First-principles data

At the LDA level, Mo2Cr2C3 [C2/m, #12] (uniaxial strain ∥ [010]: +1.5%) shows a computed E_g of 0.0 eV.